Calculated properties

Compound  Symmetry  Theory  Average electron effective mass [m_0]
monoclinic BeCdHgTe3  No. 8  TM  0.10